r2SCAN+rVV10 gives Zr2WSe7 (P1) a volume of 23.2 Å3/atom. r2SCAN+U+rVV10 predicts that LiV$_2$OF$_7$ (C2/m) has a volume of 10.5 Å3/atom. r2SCAN+rVV10 predicts that MoNiP2 (P-3m1) has a formation energy from the elements of -0.59 eV per atom. r2SCAN predicts that V3Fe3Sn4 (P-1) has a mass density of 7.55 g/cm3, an energy relative to competing phases of 92 meV atom⁻¹, a cohesion energy of 4.11 eV per atom and a total DOS at the Fermi energy of 0.42 per eV per atom. r2SCAN gives Pt$_3$Ge$_5$ (P2$_1$) (no spin) a volume of 17.9 Å3/atom. r2SCAN gives the (331) surface of NaCaAs (F-43m) (remark: may be polar) a surface energy per unit area of 0.60 J/m^2. r2SCAN gives ScB (R-3m) a volume of 13.8 Å3/atom. PBEsol predicts that YFeSi (Pnma) has a formation energy from the elements of -0.63 eV per atom. r2SCAN+U gives Ni$_2$FeSbO$_6$ (R3) a formation energy from the elements of -1.51 eV per atom. r2SCAN+rVV10 predicts that CsAlTe$_2$ (C2/c) has a formation energy from the elements of -1.00 eV per atom. r2SCAN predicts that NaFeB$_2$O$_6$ (C2/c) has a rigidity modulus of 118 GPa and an elastic modulus of 288 GPa. r2SCAN predicts that the (131) SmCoSi$_2$ surface (Cmcm) (no spin) has a work function φ of 3.91 eV. r2SCAN+U+rVV10 gives Co$_3$O$_2$(TeO$_3$) (P$\bar{1}$) a formation energy from the elements of -1.17 eV per atom. r2SCAN predicts that Fe$_2$TiGa (I4/mmm) has a compression modulus of 127 GPa. r2SCAN predicts that La$_4$CoC$_3$ (Pm$\bar{3}$m) has a magnetization M of 0.37 μB per atom. r2SCAN predicts that Cu$_4$MgO$_3$ (P2$_1$/m) has a mass density of 6.53 g/cm3, an energy relative to competing phases of 56 meV atom⁻¹, a cohesion energy of 4.30 eV per atom and a total DOS at the Fermi energy of 0.08 per eV per atom.